DFT results

With GGA-PBE, we obtain for MgO₄SrV [I4mm, no. 107] (at 15 GPa) a volumetric strain of -8.545 %. With GGA-PBE, we obtain for Mo₃N₆NbTi₂ [P3m1, no. 156] (at 7.5 GPa) a volumetric strain of -2.287 %. Calculations on BaO₂SeZr [P4/mmm, no. 123] (at 10 GPa) with GGA-PBEsol yield a volumetric strain of -7.731 %. Calculations on AgLaOS [P3m1, no. 156] (at 1 GPa) with GGA-PBEsol yield a volumetric strain of -1.146 %. Calculations on Au₂CdGePt₂ [P6̄m2, no. 187] (at 4.5 GPa) with GGA-PBE yield a volumetric strain of -2.953 %. With GGA-PBE, we obtain for ilmenite BiNaO₃ [R3̄, no. 148] (at 6 GPa) a volumetric strain of -8.843 %. With GGA-PBEsol, we obtain for AlGaIn₂S₆ [P6̄m2, no. 187] (at 0.5 GPa) a volumetric strain of -0.593 %. Calculations on BaHf₂O₆Sr [P4/mmm, no. 123] (at 6 GPa) with r²SCAN yield a volumetric strain of -3.105 %. Calculations on Hf3Pt [P63/mmc] (at 2.5 GPa) with GGA-PBEsol yield a volumetric strain of -1.631 %. With GGA-PBE, we obtain for Co₂GaSn [P4/mmm, no. 123] (at 3 GPa) a volumetric strain of -1.998 %. With rev-vdW-DF2, we obtain for MoS₂Te₂W [P3m1, no. 156] (at 6 GPa) a volumetric strain of -9.028 %. With GGA-PBEsol, we obtain for MoSi2-type Au2Al [I4/mmm] (at 12 GPa) a volumetric strain of -6.332 %. With GGA-PBEsol, we obtain for NiRuSi₂ [P4/mmm, no. 123] (at 3 GPa) a volumetric strain of -1.225 %. Calculations on HgCdSTe [R3m] (at 1 GPa) with GGA-PBEsol yield a volumetric strain of -1.940 %. Calculations on F₄LiSc [R3̄m, no. 166] (at 2.5 GPa) with GGA-PBE yield a volumetric strain of -3.732 %. With r²SCAN, we obtain for CaO₆SrTi₂ [P4/mmm, no. 123] (at 6 GPa) a volumetric strain of -2.906 %. Calculations on Br₂MoN₂W [P6̄m2, no. 187] (at 10 GPa) with PBE+D3(BJ) yield a volumetric strain of -7.426 %. With GGA-PBEsol, we obtain for Co7PtPd6 [P4/mmm] (at 8 GPa) a volumetric strain of -3.385 %. With GGA-PBE, we obtain for Hf₂O₁₀Zr₃ [R3̄m, no. 166] (at 2.5 GPa) a volumetric strain of -1.005 %. Calculations on GeO₈Si₂Zr [P3, no. 143] (at 4 GPa) with r²SCAN yield a volumetric strain of -10.80 %. With GGA-PBEsol, we obtain for La₃N₃O₄Ti₂ [I4̄m2, no. 119] (at 4 GPa) a volumetric strain of -2.017 %. Calculations on GeO₄Si [P3̄m1, no. 164] (at 6 GPa) with GGA-PBE yield a volumetric strain of -4.285 %. Calculations on Mo₃N₄Zr [P3̄m1, no. 164] (at 12 GPa) with r²SCAN yield a volumetric strain of -3.386 %. Calculations on RbNaPb2Cl6 [P4/mmm] (at 1.5 GPa) with LDA yield a volumetric strain of -4.643 %.